First-principles data

HSE06 (partly with r2SCAN force constants) + T-matrix and Boltzmann transport predicts that interstitial Ti in zinc-blende GaAs (1 × 10^20 defects per cm^3, each with charge +1 and 3 unpaired electrons, no phonon scattering by free carriers) (remark: the same calculation in r2SCAN missed its lab check on dopants that give free carriers; the defect's scattering is probably a little low; leaves out scattering by the defect's spin or reorientation) has a lattice thermal conductivity at 200 K of 44.2 W/(m K), a lattice thermal conductivity at 400 K of 23.9 W/(m K) and a lattice thermal conductivity at 600 K of 16.4 W/(m K).
r2SCAN + T-matrix and Boltzmann transport gives C substituting for Al in cubic AlSb [F-43m] (charge state -1, free-carrier scattering neglected, defect concentration 1 × 10²⁰ cm⁻³) (remark: this method missed its lab check on dopants that give free carriers; the defect's scattering is probably a little low) a lattice thermal conductivity at 200 K of 42.3 W/(m K), a lattice thermal conductivity at 400 K of 25.4 W/(m K) and a lattice thermal conductivity at 600 K of 17.7 W/(m K).
r2SCAN + T-matrix and Boltzmann transport predicts that substitutional Ta in α-Ge (defect charge +1, off-center Ta resembling an interstitial next to a vacancy, scattering by free carriers excluded, 1e20 defects per cm³) (remark: this method missed its lab check on dopants that give free carriers) has a lattice thermal conductivity at 200 K of 37.3 W/(m K), a lattice thermal conductivity at 400 K of 22.1 W/(m K) and a lattice thermal conductivity at 600 K of 16.3 W/(m K).
r2SCAN + T-matrix and Boltzmann transport predicts that substitutional I in cubic C [Fd-3m] (charge state +2, 1 unpaired electron, free-carrier scattering neglected, defect concentration 1 × 10²⁰ cm⁻³) (remark: this method missed its lab check on dopants that give free carriers; leaves out scattering by the defect's spin or reorientation) has a lattice thermal conductivity at 200 K of 430 W/(m K), a lattice thermal conductivity at 400 K of 316 W/(m K) and a lattice thermal conductivity at 600 K of 308 W/(m K).
PBEsol (partly with r2SCAN force constants) + T-matrix and Boltzmann transport predicts that Mn on Ga's site in beta-Ga2O3 [C2/m] (octahedral Ga site, charge +1, 3 unpaired electrons, no free-carrier scattering, 1e20 defects/cm³, averaged over directions) (remark: the same calculation in r2SCAN missed its lab check on dopants that give free carriers; the defect's scattering is probably a little low; leaves out scattering by the defect's spin or reorientation) has a lattice thermal conductivity at 200 K of 26.4 W/(m K), a lattice thermal conductivity at 400 K of 11.7 W/(m K) and a lattice thermal conductivity at 600 K of 7.65 W/(m K).
r2SCAN + T-matrix and Boltzmann transport gives W substituting for In in rhombohedral ZnInGaO4 [R3m] (ordered model, q = +2, 1 unpaired electron(s), no phonon–free-carrier scattering, 1×10²⁰ cm⁻³ defects, direction-averaged) (remark: this method missed its lab check on dopants that give free carriers; the defect's scattering is probably a little low; leaves out scattering by the defect's spin or reorientation; the change in the bonds probably reaches beyond the atoms calculated; the real, disordered material conducts heat much less well) a lattice thermal conductivity at 200 K of 27.7 W/(m K), a lattice thermal conductivity at 400 K of 13.4 W/(m K) and a lattice thermal conductivity at 600 K of 8.87 W/(m K).
HSE06 (partly with r2SCAN force constants) + T-matrix and Boltzmann transport predicts that B substituting for P in zinc-blende InP (1×10^20 uncharged defects per cm³, each with 2 unpaired electrons) (remark: the same calculation in r2SCAN missed its lab check; leaves out scattering by the defect's spin or reorientation; rough, as its electronic state depends on the k-points) has a lattice thermal conductivity at 200 K of 19.8 W/(m K), a lattice thermal conductivity at 400 K of 14.0 W/(m K) and a lattice thermal conductivity at 600 K of 10.9 W/(m K).
HSE06 (partly with r2SCAN force constants) + T-matrix and Boltzmann transport gives Ge substituting for As in cubic AlAs (1 × 10^20 defects per cm^3, each with charge +1 and 2 unpaired electrons, no phonon scattering by free carriers) (remark: the same calculation in r2SCAN missed its lab check on dopants that give free carriers; the defect's scattering is probably a little low; leaves out scattering by the defect's spin or reorientation; rough, as its electronic state depends on the k-points) a lattice thermal conductivity at 200 K of 42.5 W/(m K), a lattice thermal conductivity at 400 K of 26.0 W/(m K) and a lattice thermal conductivity at 600 K of 19.4 W/(m K).
HSE06 (partly with r2SCAN force constants) + T-matrix and Boltzmann transport predicts that Cr substituting for Zn in wurtzite ZnO [P6_3mc] (q = +2, S = 2/2, n_def = 1×10²⁰ cm⁻³, without phonon–carrier scattering, orientational average) (remark: the same calculation in r2SCAN missed its lab check on dopants that give free carriers; the defect's scattering is probably a little low; leaves out scattering by the defect's spin or reorientation) has a lattice thermal conductivity at 200 K of 63.0 W/(m K), a lattice thermal conductivity at 400 K of 29.6 W/(m K) and a lattice thermal conductivity at 600 K of 18.9 W/(m K).
r2SCAN + T-matrix and Boltzmann transport predicts that interstitial Co in wurtzite AlN [P6_3mc] (q = +1, S = 2/2, n_def = 1×10²⁰ cm⁻³, without phonon–carrier scattering, orientational average) (remark: this method missed its lab check on dopants that give free carriers; the defect's scattering is probably a little low; leaves out scattering by the defect's spin or reorientation) has a lattice thermal conductivity at 200 K of 230 W/(m K), a lattice thermal conductivity at 400 K of 120 W/(m K) and a lattice thermal conductivity at 600 K of 84.7 W/(m K).
r2SCAN + T-matrix and Boltzmann transport predicts that Cr substituting for Ga in wurtzite GaN (neutral defect with 3 unpaired electrons, concentration 1 × 10²⁰ cm⁻³, directionally averaged) (remark: this method missed its lab check; leaves out scattering by the defect's spin or reorientation) has a lattice thermal conductivity at 200 K of 172 W/(m K), a lattice thermal conductivity at 400 K of 103 W/(m K) and a lattice thermal conductivity at 600 K of 73.9 W/(m K).
r2SCAN + T-matrix and Boltzmann transport gives W substituting for In in wurtzite InN (defects of charge +3 at 1×10²⁰ cm⁻³, no scattering by free electrons or holes, mean over crystal directions) (remark: this method missed its lab check on dopants that give free carriers; the defect's scattering is probably a little low) a lattice thermal conductivity at 200 K of 72.2 W/(m K), a lattice thermal conductivity at 400 K of 40.1 W/(m K) and a lattice thermal conductivity at 600 K of 28.4 W/(m K).
r2SCAN + T-matrix and Boltzmann transport gives K substituting for Si in beta-Si3N4 (defect charge -3, off-center K resembling an interstitial next to a vacancy, scattering by free carriers excluded, 1e20 defects per cm³, mean over crystal directions) (remark: this method missed its lab check on dopants that give free carriers; the defect's scattering is probably a little low; this method makes the pure crystal's conductivity far too high; rough, as a distortion around the defect is nearly unstable) a lattice thermal conductivity at 200 K of 110 W/(m K), a lattice thermal conductivity at 400 K of 61.9 W/(m K) and a lattice thermal conductivity at 600 K of 45.5 W/(m K).
HSE06 (partly with r2SCAN force constants) + T-matrix and Boltzmann transport gives Cl substituting for P in zinc-blende GaP [F-43m] (neutral charge state, relaxed off-site Cl, defect density 1e20 cm^-3) (remark: the same calculation in r2SCAN missed its lab check; rough, as an atom is too loosely held to be harmonic) a lattice thermal conductivity at 200 K of 32.2 W/(m K), a lattice thermal conductivity at 400 K of 19.6 W/(m K) and a lattice thermal conductivity at 600 K of 14.8 W/(m K).
r2SCAN + T-matrix and Boltzmann transport gives Mo substituting for B in cubic BP (uncharged, spin moment 1 μ_B per defect, 1e20 defects per cm³) (remark: this method missed its lab check; leaves out scattering by the defect's spin or reorientation; rough, as its electronic state depends on the k-points) a lattice thermal conductivity at 200 K of 190 W/(m K), a lattice thermal conductivity at 400 K of 103 W/(m K) and a lattice thermal conductivity at 600 K of 77.1 W/(m K).
HSE06 (partly with r2SCAN force constants) + T-matrix and Boltzmann transport gives Cu substituting for Si in 4H-SiC (4H polytype, Si(h) site, q = -2, 1 unpaired electron, no phonon-carrier scattering, defect concentration 1×10²⁰ cm⁻³, directionally averaged) (remark: the same calculation in r2SCAN missed its lab check on dopants that give free carriers; the defect's scattering is probably a little low; leaves out scattering by the defect's spin or reorientation; rough, as its electronic state depends on the k-points) a lattice thermal conductivity at 200 K of 255 W/(m K), a lattice thermal conductivity at 400 K of 122 W/(m K) and a lattice thermal conductivity at 600 K of 85.5 W/(m K).
r2SCAN + T-matrix and Boltzmann transport predicts that W substituting for Ge in rutile GeO2 [P4_2/mnm] (defects of charge +2 at 1×10²⁰ cm⁻³, no scattering by free electrons or holes, mean over crystal directions) (remark: this method missed its lab check on dopants that give free carriers; the defect's scattering is probably a little low) has a lattice thermal conductivity at 200 K of 52.5 W/(m K), a lattice thermal conductivity at 400 K of 27.3 W/(m K) and a lattice thermal conductivity at 600 K of 18.7 W/(m K).